Formula & Symmetry & System & Theory & Result \\
\hline
Sc4TiN4 & I4/m & (100) surface, 13.9 Å film & WC & electron work function 2.17 eV \\
tetragonal Cu$_{2}$HgO$_{4}$ & I4$_{1}$/a & - & LDA & calculated energy of the lowest unoccupied state relative to the highest occupied state 0.140 eV \\
orthorhombic BaCu$_{2}$Se$_{4}$Sn & Ama2 & vanadium replacing Sn, 1 of 4 replaced & vdW-DF2 & cell spin magnetic moment 1.004 Bohr magnetons; largest on-site spin moment 1.144 Bohr magnetons \\
CsO4Br & I41/amd & (001) surface, 7.4 Å film & r2SCAN & IP 7.60 eV \\
monoclinic O$_{2}$S$_{3}$Sb$_{2}$Sr$_{2}$ & C2/m & $\mathrm{O_{i}}^{0}$ defect, 27-atom supercell, referenced to the pure elements & SevenNet-0 (machine-learned potential) & ΔE$_{f}$ -1.13 eV \\
trigonal Al$_{2}$NP & P3m1 & $\mathrm{V_{N}}^{0}$ defect (site 2 of 2), 32-atom supercell, referenced to the pure elements & r2SCAN+D3(BJ) & ΔE$_{f}$ 4.58 eV \\
monoclinic Ge$_{3}$Se$_{4}$Sn$_{2}$Te & Cm & $\mathrm{Se_{Sn}}^{0}$ defect (next to 4 Se and 2 Te), 30-atom supercell, referenced to the pure elements & PET-OMat-S (machine-learned potential) & ΔE$_{f}$ 1.56 eV \\
triclinic CrN$_{3}$Sr$_{2}$(001) surface & P$\bar{1}$ & d$_{slab}$ = 6.0 Å & r2SCAN+rVV10 & calculated energy band gap 1.57 eV \\
orthorhombic BaBr$_{3}$CaCl$_{4}$Cs$_{4}$I & Amm2 & - & HSE06 & E$_{f}$ -2.22 eV per atom \\
monoclinic NbRh(010) surface & P2$_{1}$/m & d$_{slab}$ = 9.1 Å & PBEsol & average DOS within approximately ±0.2 eV of the Fermi level 1.141 states/eV per atom \\
LuCuIn & P31m & Sc substituting for Lu, 1 in 9 & PBEsol & substitutional energy 0.06 eV \\
ScAgSe2 & P212121 & (100) surface, 6.0 Å film & HSE06 & IP 5.85 eV \\